Compound, Symmetry, Case, Functional, Remark, Result
AgBiF4, P4/mmm, "(100) surface, ending in half a plane of AgF2 over BiF2", r²SCAN, -, energy of occupied surface states above the valence band maximum 0.27 eV; azimuthally averaged tensile surface stress 0.5 N/m
BaHf₂O₅, C2/m, -, r2SCAN with HSE06 band edges, -, p-type pinning level above the valence band edge 1.29 eV; n-type doping limit below the CBM 0.38 eV
BaTi4O9, Pmmn, "N on O's site, site 4e at 0.25 0.6 0.94", r2SCAN with HSE06 band edges, -, (3+/2+) level relative to the valence band maximum 1.41 eV; (3+/2+) level's depth below the conduction band minimum 3.02 eV
Ba₂YAlSe₅, P1̄, -, r2SCAN+rVV10 with HSE06 band edges, -, p-type pinning level above the valence band edge -0.03 eV; n-type doping limit below the CBM -0.36 eV
Au₂P₃(1 1 0) surface, C2/m, terminated by half a plane of Au over Au and P, r²SCAN, -, azimuthally averaged tensile surface stress 0.4 N/m
Ag₂CdO₄, I4₁/a, In at the Cd position (InCd), r2SCAN with HSE06 band edges, further charges may be stable, number of unpaired electrons (q = +1) 0.00; number of unpaired electrons (q = 0) 1
CsMn₂V₂O₇Cl(0 1 0) surface, Pma2, "terminated by half a plane of Mn₂Cl₂ over Cs, from the bulk band edges", HSE06, -, E_vac − E_CBM 3.2 eV
hafnon (HfSiO₄), -, Al–Ti complex (AlSi–TiHf), PBE0, -, (2+/+) level relative to the valence band maximum 0.48 eV; (+/0) level relative to the valence band maximum 0.68 eV; (0/-) level relative to the valence band maximum 1.09 eV; (-/2-) level relative to the valence band maximum 4.72 eV; (2-/3-) level relative to the valence band maximum 7.17 eV
Ca₃Ga₂N₄, C2/c, "Ga antisite on the N site (GaN), site 8f at 0.12 0.33 0.02", HSE06, further charges may be stable, (4+/+) level relative to the valence band maximum 0.83 eV; (4+/+) level's depth below the conduction band minimum 2.35 eV; (+/0) level relative to the valence band maximum 1.27 eV; (+/0) level's depth below the conduction band minimum 1.91 eV; (0/-) level relative to the valence band maximum 1.78 eV; (0/-) level's depth below the conduction band minimum 1.40 eV
Ta₆Zn₇(0001) surface, R3̄m, terminated by Ta over Zn, r²SCAN, -, work function φ 4.2 eV
α-quartz SiO₂, P3₂21, Hf–Hf complex (HfSi–HfSi), r²SCAN, -, "Eb ((Hf_Si-Hf_Si)⁰ from Hf_Si⁰ + Hf_Si⁰, positive if bound) -0.24 eV; Eb ((Hf_Si-Hf_Si)⁻ from Hf_Si⁻ + Hf_Si⁰, positive if bound) 0.38 eV"
GeₓPb₁₋ₓTe (x = 0.943), R3m, random solid solution, r2SCAN+rVV10, -, average Ge–Te nearest-neighbor distance 3.03 angstrom; average Pb–Te nearest-neighbor distance 3.18 angstrom
CuZn₂AlTe₄, I4̄2m, Si at the Al position (SiAl), r2SCAN+rVV10 with HSE06 band edges, -, (+/0) level relative to the valence band maximum 1.35 eV; (+/0) level's depth below the conduction band minimum 0.91 eV; (0/-) level relative to the valence band maximum 1.49 eV; (0/-) level's depth below the conduction band minimum 0.76 eV
Ba₃Si₄P₆(0 0 1) surface, P2₁/m, "terminated by 2 P over Ba, from the bulk band edges", r²SCAN, -, ionization potential 4.4 eV
AlN, Fm-3m, "(210) surface, ending in AlN over AlN", r²SCAN, -, outward displacement of the outermost Al atoms relative to the slab centre -0.08 angstrom; outward displacement of the outermost N atoms relative to the slab centre 0.04 angstrom
Cu2BeSiTe4, I-42m, Sm substituting for Cu, r2SCAN+rVV10 with HSE06 band edges, further charges may be stable, unpaired electron count excluding 4f shells at charge +2 0.00; unpaired electron count excluding 4f shells at charge +1 1; unpaired electron count excluding 4f shells at charge 0 0.00